HfPdCuSi2 [I-4m2] by HSE06 -> stiffness matrix element C33 275.3 GPa, stiffness matrix element C44 89.86 GPa, νH 0.308, aggregate compressional wave velocity VP 5.426 km s⁻¹, transverse sound velocity vt of the polycrystalline aggregate 2.856 km s⁻¹, Debye temperature from elastic constants 386.7 K
Ca2CuO2Cl [R-3m] by PBEsol -> stiffness matrix element C33 114.8 GPa, stiffness matrix element C44 20.49 GPa, νH 0.331, aggregate compressional wave velocity VP 5.508 km s⁻¹, transverse sound velocity vt of the polycrystalline aggregate 2.767 km s⁻¹, Debye temperature from elastic constants 354.1 K
MgAg4P2 [P42/mnm] by PBEsol -> stiffness matrix element C33 132.5 GPa, stiffness matrix element C44 26.75 GPa, νH 0.372, aggregate compressional wave velocity VP 4.280 km s⁻¹, transverse sound velocity vt of the polycrystalline aggregate 1.932 km s⁻¹, Debye temperature from elastic constants 248.3 K
CuGa3P2Te2 [P-4m2] by PBEsol -> stiffness matrix element C33 102.7 GPa, stiffness matrix element C44 44.00 GPa, νH 0.280, aggregate compressional wave velocity VP 4.705 km s⁻¹, transverse sound velocity vt of the polycrystalline aggregate 2.600 km s⁻¹, Debye temperature from elastic constants 302.2 K
delafossite CuGaO2 [R-3m] by r2SCAN -> stiffness matrix element C33 509.5 GPa, stiffness matrix element C44 31.17 GPa, νH 0.334, aggregate compressional wave velocity VP 6.465 km s⁻¹, transverse sound velocity vt of the polycrystalline aggregate 3.231 km s⁻¹, Debye temperature from elastic constants 485.6 K
CdSnO3 [R3c] by PBEsol -> stiffness matrix element C33 197.4 GPa, stiffness matrix element C44 72.13 GPa, frequency of the highest optical mode at Γ in the computed cell 676.1 cm⁻¹, νH 0.308, aggregate compressional wave velocity VP 5.900 km s⁻¹, transverse sound velocity vt of the polycrystalline aggregate 3.107 km s⁻¹ [experimental value: CdSnO3 (perovskite structure, Pnma): longitudinal speed of sound = 6.33 km/s (polycrystal), transverse speed of sound = 3.38 km/s (polycrystal)]
CuZr2As3 [P-4m2] by HSE06 -> stiffness matrix element C33 192.7 GPa, stiffness matrix element C44 26.38 GPa, νH 0.317, aggregate compressional wave velocity VP 5.123 km s⁻¹, transverse sound velocity vt of the polycrystalline aggregate 2.652 km s⁻¹, Debye temperature from elastic constants 335.2 K
BaLaPd2Sb2 [P-3m1] by HSE06 -> stiffness matrix element C33 88.43 GPa, stiffness matrix element C44 27.88 GPa, νH 0.318, aggregate compressional wave velocity VP 3.770 km s⁻¹, transverse sound velocity vt of the polycrystalline aggregate 1.947 km s⁻¹, Debye temperature from elastic constants 214.3 K
Pt5Cd [P4/mmm] by PBEsol -> stiffness matrix element C33 309.6 GPa, stiffness matrix element C44 75.12 GPa, νH 0.381, aggregate compressional wave velocity VP 4.083 km s⁻¹, transverse sound velocity vt of the polycrystalline aggregate 1.791 km s⁻¹, Debye temperature from elastic constants 241.3 K
Y2CdCu3 [P4mm] by PBEsol -> stiffness matrix element C33 107.7 GPa, stiffness matrix element C44 34.54 GPa, direction-averaged Drude plasma frequency 3.669 eV, free-carrier plasma energy in the ab plane 4.118 eV, Drude plasma energy ħω_p along the c axis 2.544 eV, direction-averaged resistivity scaling figure of merit (ρ0λ) 23.88 10⁻¹⁶ Ω m²
ZrVNb2N4 [P3m1] by PBEsol -> stiffness matrix element C33 644.2 GPa, stiffness matrix element C44 153.6 GPa, νH 0.260, aggregate compressional wave velocity VP 8.439 km s⁻¹, transverse sound velocity vt of the polycrystalline aggregate 4.810 km s⁻¹, Debye temperature from elastic constants 732.9 K
HfSeH2 [I4mm] by PBEsol -> stiffness matrix element C33 153.7 GPa, stiffness matrix element C44 65.84 GPa, νH 0.218, aggregate compressional wave velocity VP 4.655 km s⁻¹, transverse sound velocity vt of the polycrystalline aggregate 2.796 km s⁻¹, Debye temperature from elastic constants 396.9 K